Simulation summary

Q: What does HISS give for the (10-10) surface of Y2FeCo3 in P63/mmc (8.8 Å film) (remark: doubtful: the cells may be in different spin or electronic states, so their differences needn't come from the stated change)?
A: The near-Fermi-level density of states (DOS, window half-width ≈ 0.2 eV) is 0.293 states/eV per atom, the spin polarisation near the Fermi level is 45.85 % and the max. atomic spin moment m_s is 3.058 μ_B.

Q: What does TASK give for β-PtO2 (110) in Pnnm (6.4 Å thick film)?
A: The E_vac − E_VBM is 6.79 eV.

Q: What does PET-MAD-S 1.6+D3(BJ) (machine-learned potential) give for ordered Cd0.5Hg0.375Zn0.125S in Pm?
A: The bulk modulus K is 62 GPa.

Q: What does r2SCAN give for a 2D sheet of PtHfSe2Te2 (remark: doubtful)?
A: The EA is 4.71 eV.

Q: What does HSE06+D3 give for a sheet of ZrTeS4 in P2/m (3 layers)?
A: The EA is 4.60 eV.

Task: estimate the HSE06 result for the (100) face of TaMo10 intermetallic in C2/m (5.6 Å thick film).
Answer: calculated band gap 0.00 eV

Task: estimate the WC result for Mn on the Y site in ScY₃O₆ in R3̄ (16.7% Mn).
Answer: total magnetic moment per cell 4 μ_B and max. atomic spin moment m_s 3.596 μ_B

Q: What does LDA give for Cd substituting for In in zinc-blende InSb in F-43m (1 in 16) (remark: doubtful: it includes the strain energy of another functional's geometry)?
A: The substitution energy is 0.54 eV.

Task: estimate the PBEsol result for a neutral lanthanum antisite on the nickel site (La_Ni) in LaIr3Ni2 intermetallic in P6/mmm (36-atom cell, chemical potentials of the pure elements).
Answer: formation energy 1.85 eV

Task: estimate the HLE16 result for rubidium strontium zinc selenide (Rb2SrZn2Se4) in C2/m.
Answer: electron effective mass 0.39 m0

Q: What does SOGGA give for ordered LiBiSe0.75S0.25 in Cm?
A: The mean atomic volume is 24.7 Å^3/atom.

Task: estimate the r2SCAN-L result for beta1-Ni3Si.
Answer: near-Fermi-level density of states (DOS, window half-width ≈ 0.4 eV) 0.637 states/eV per atom

Task: estimate the HISS result for nickel germanide (Ni2Ge) in P6_3/mmc.
Answer: near-Fermi-level density of states (DOS, window half-width ≈ 0.4 eV) 0.361 states/eV per atom

Q: What does HSE12s give for the (100) face of titanium vanadium oxide (Ti2VO6) in Pnnm (7.0 Å thick film) (remark: doubtful: this k-mesh is coarse for a metal)?
A: The E_vac − E_VBM is 7.97 eV.

Task: estimate the r2SCAN+D3(BJ)-ATM result for TiTaO4 in P2/c.
Answer: near-Fermi-level density of states (DOS, window half-width ≈ 0.4 eV) 0.279 states/eV per atom, spin polarisation near the Fermi level 93.99 % and max. atomic spin moment m_s 0.710 μ_B

Q: What does PBEsol give for the (11-20) surface of Ti2RhC in R-3m (4.4 Å film)?
A: The workfunction is 3.86 eV.

Q: What does SOGGA11 give for Zr substituting for Hf (site 1 of 2) in Hf4MoC5 in R-3m (1 in 16) (remark: doubtful: the cells may differ in a second way, such as a distortion that only some of them made, so their differences needn't come from the stated change)?
A: The near-Fermi-level density of states (DOS, window half-width ≈ 0.4 eV) is 0.214 states/eV per atom.

Task: estimate the LDA result for orthorhombic Cr2B (010) (5.5 Å thick film).
Answer: near-Fermi-level density of states (DOS, window half-width ≈ 0.2 eV) 0.983 states/eV per atom

Q: What does HSE06 give for ordered CuNiZn2Si0.5Ge0.5 in P2/m?
A: The near-Fermi-level density of states (DOS, window half-width ≈ 0.4 eV) is 0.206 states/eV per atom and the alloy formation enthalpy from the P2/m parent compounds CuNiZn2Ge and CuNiZn2Si is -1.271 meV per atom.

Task: estimate the HISS result for the (110) face of Mg3HfNi4 intermetallic in P4/mmm (6.5 Å thick film).
Answer: workfunction 4.08 eV

Q: What does HSE06 give for the (100) face of scandium niobium silicide (ScNbSi) in I4/mmm (5.7 Å thick film)?
A: The near-Fermi-level density of states (DOS, window half-width ≈ 0.2 eV) is 0.570 states/eV per atom.

Q: What does r2SCAN+D3(BJ) give for zirconium replacing lanthanum (Zr_La) in lanthanum fluoride (LaF3) in P6_3/m (substituted fraction x = 1/12)?
A: The calculated largest energy gap near the Fermi level is 7.000 eV and the calculated HOMO-LUMO gap is 0.362 eV.
As measured, undoped LaF3 (P-3c1) has a band gap of 10.0 eV (approximate).

Q: What does r2SCAN give for P substituting for S (5-fold site) in RhCo8S8 in I4/mmm (1 in 16)?
A: The length of lattice vector a is 6.940 Å, the c-axis length is 9.801 Å, the average of the 5 shortest interatomic distances from the doping site is 2.221 Å and the change in average atomic volume is -0.001 %.

Q: What does r2SCAN give for carbon replacing nitrogen (C_N) (next to 2 Nb and 3 Ta) in ordered Ta0.5Nb0.5N in P321 (substituted fraction x = 1/18)?
A: The length of lattice vector a is 5.216 Å, the c-axis length is 5.822 Å, the average of the 5 shortest interatomic distances from the doping site is 2.146 Å and the change in average atomic volume is 0.272 %.

Q: What does HSE06 give for the (110) surface of Ti3MoN2 in C2/m (11.3 Å film) (remark: doubtful: it includes the strain energy of another functional's geometry)?
A: The surface energy is 2.64 J/m^2.

Task: estimate the rev-vdW-DF2 result for sulfur replacing tellurium (S_Te) (next to 3 Hf) in TaHf2Se4Te2 in P3m1 (substituted fraction x = 1/8).
Answer: near-Fermi-level density of states (DOS, window half-width ≈ 0.4 eV) 0.309 states/eV per atom

Q: What does r2SCAN+D4 give for a neutral bismuth vacancy defect (Vac_Bi) in barium copper bismuth arsenide (BaCuBiAs) in P4/nmm (32-atom cell, chemical potentials of the pure elements) (remark: doubtful)?
A: The formation energy is 0.64 eV.

Task: estimate the BLYP result for InSb2Se (100) in P-1 (8.0 Å thick film).
Answer: EA 4.04 eV

Q: What does N12 give for SrBa2B2O6 (100) in C2/m (8.5 Å thick film)?
A: The EA is 1.28 eV.

Task: estimate the PET-OMat-S (machine-learned potential) result for Pt10LiPdAg4 intermetallic in Cmmm.
Answer: polycrystalline shear wave velocity 1.761 km/s and θ_D from the mean sound velocity 235.4 K

Q: What does rVV10 give for P substituting for Se (6-fold site) in Bi3Se4 in R-3m (1 in 16)?
A: The substitution energy is 0.52 eV.

Q: What does r2SCAN give for the (100) face of copper tin telluride (Cu2SnTe3) in Imm2 (4.3 Å thick film)?
A: The calculated lowest direct bandgap is 0.459 eV.